DFT results

Br substituting for S (next to 5 Ag) in Ba2LaAg5S6 (C2/m) (1 in 12) was studied in HSE06 (remark: doubtful: it includes the strain energy of another functional's geometry), where its energy of substitution equals 1.0 eV.
Within PBEsol, Mn_Ni in cubic TaNiAgAl (#216) (1 out of 8) is found to have an energy of substitution of 0.1 eV.
Within MACE-MPA-0 (machine-learned potential), Sb_Se in 2Ha-tantalum diselenide (1 out of 16) (remark: doubtful: it includes the strain energy of another functional's geometry) is found to have an energy of substitution of 1.6 eV.
Bi_Sn in hexagonal Ti3Sn (1 out of 6) was studied in LDA (remark: doubtful: it includes the strain energy of another functional's geometry), where its energy of substitution equals 0.8 eV.
Within PET-OMat-S (machine-learned potential), Cu_Pb in zero-dimensional perovskite tetracesium lead hexabromide (#167) (1 out of 4) is found to have an energy of substitution of 2.3 eV.
Within HSE06, Bi_V in trigonal CV2 (#164) (1 out of 18) (remark: doubtful: it includes the strain energy of another functional's geometry) is found to have an energy of substitution of 5.8 eV.
Ir_Ru in tetragonal MoRu4Al3 (#139) (1 out of 16) was studied in r2SCAN, where its energy of substitution equals -0.6 eV.
Te_Se (site 3 of 4) in 4H-niobium diselenide (1 out of 24) was studied in rVV10 (remark: doubtful: it includes the strain energy of another functional's geometry), where its energy of substitution equals 0.8 eV.